First-principles data

SevenNet-0 (machine-learned potential) predicts that monoclinic BaAg2SiTe3Se [Cm] has a formation enthalpy of -0.64 eV per atom.

r2SCAN+rVV10 predicts that TaV2S6 [R-3] (remark: doubtful) has a formation enthalpy of -1.19 eV per atom.

DFT-LDA gives tetragonal lead vanadium oxide (Pb2VO4) [I4/mmm] (remark: doubtful: it includes the strain energy of another functional's geometry) a formation enthalpy of -1.89 eV per atom.

DFT-LDA predicts that trigonal BeMg3SeTe3 [P3m1] (remark: doubtful: it includes the strain energy of another functional's geometry) has a formation enthalpy of -0.75 eV per atom.